First-principles data

formula, space group, case, functional, remark, result
C8H6N2S6, P2_1/c, under an applied pressure of 1 GPa, mTASK, -, harmonic mean of the directional hole effective masses 1.152 m0
Ga4Al3NAs6, R3m, -, HSE06, -, computed minimum direct band gap 0.411 eV
LiIn2AsS2, I-4m2, -, PBEsol, without LO-TO splitting, top zone-centre optical mode 377 cm⁻¹
Hf3IrPdIn3, P-6, -, SevenNet-l3i5 (machine-learned potential), -, C44 29.66 GPa; VRH Poisson's ratio 0.381; isotropic aggregate VP 3.574 km s⁻¹; vt (polycrystal) 1.568 km s⁻¹; θD from the mean sound velocity 192.7 K
CSe2 (carbon diselenide), P4_2/mnm, -, r²SCAN+rVV10, -, unit-cell parameter a 5.542 Å; c-axis lattice parameter 5.848 Å; crystal density 3.142 g/cm3; mean nearest-neighbour distance 1.691 Å
Ta2Ru4CoNi, P4/mmm, -, r2SCAN, -, unit-cell parameter a 3.815 Å; c-axis lattice parameter 7.533 Å; crystal density 13.38 g/cm3; mean nearest-neighbour distance 2.680 Å; shortest bond length from Co to its first coordination sphere 2.679 Å; longest center-to-vertex distance in the Co coordination polyhedron 2.698 Å
RbZnInCl6, P312, -, PBEsol, -, modulus of rigidity (Hill average) 7.94 GPa; VRH Young's modulus 20.97 GPa; C11 40.77 GPa; C12 19.24 GPa; C13 13.02 GPa
Ca6HfS8, Fm-3m, +3% uniaxial strain parallel to [111], MACE-MPA-0 (machine-learned potential), -, volume per atom 24.8 A^3/atom
Ne (neon), Im-3m, under an applied pressure of 2 GPa, HSE06+D3, doubtful: two programs disagree under rVV10, volume per atom 15.1 A^3/atom
Au8AgSi2, C2/m, -, BLYP, -, computed electronic band gap 0.00 eV
BaBiSe2F, P4/nmm, +1% uniaxial strain parallel to [110], r2SCAN, doubtful: two programs disagree under PBEsol, harmonic mean of the directional hole effective masses 0.354 m0
CeFeSi2, Cmcm, -, r2SCAN, -, unit-cell parameter a 4.039 Å; cell length b 16.63 Å; c-axis lattice parameter 3.993 Å; crystal density 6.245 g/cm3; mean nearest-neighbour distance 2.469 Å
Sn3Zn3Se5Te, P3m1, -, SevenNet-l3i5 (machine-learned potential), -, volume per atom 31.0 A^3/atom
Ba2Al2O5, Immm, -, r²SCAN+rVV10, doubtful: it includes the strain energy of another functional's geometry, enthalpy of formation -2.92 eV per atom
Al3B3N4As2, P3m1, -, HSE06, -, density of states within about 0.4 eV of the Fermi energy 0.088 states/eV per atom
Zr3Ti3Sn2Ga, P-62m, -, PBEsol, -, volume per atom 19.6 A^3/atom
SrPdCu4, P-6m2, -, N12, -, enthalpy of formation -0.14 eV per atom
Mg2HgZnTe4, Cm, -, PET-OMAD-S (machine-learned potential), -, enthalpy of formation -0.53 eV per atom
Cu4Zn2SiGeS8, C2, +2% uniaxial strain along [010], HSE06, -, volume per atom 18.7 A^3/atom
VNi, R-3m, -, PBEsol, -, enthalpy of formation -0.03 eV per atom
CsRb2RhO4, I-4m2, -, HSE06, -, largest local magnetic moment (spin contribution) 0.923 μ_B
HfMn2Cu, P4/mmm, -, PET-OMat-S (machine-learned potential), -, bulk modulus B0 104 GPa
Ni2CuIn5, Imm2, -, HSE03, -, computed electronic band gap 0.00 eV
Ba2FeTaO6 (barium iron tantalate), P4/mmm, -, LDA, not the ground state, total magnetic moment per atom 0.40 μB/atom